{"compound": "gallium(II) telluride (GaTe)", "system": "2D sheet", "method": "DFT-PBE", "formation energy [eV/atom]": -0.36}
{"compound": "TaNb7C4N4", "space_group": "C2", "method": "DFT (LDA)", "remark": "doubtful: it includes the strain energy of another functional's geometry", "formation energy [eV/atom]": -0.91}
{"compound": "Hg2CdTe3", "space_group": "Imm2", "method": "PET-OMat-S (machine-learned potential)", "formation energy [eV/atom]": -0.26}
{"compound": "Mn2AuNiSb2", "space_group": "P-62m", "method": "PET-OMat-S (machine-learned potential)", "formation energy [eV/atom]": 0.12}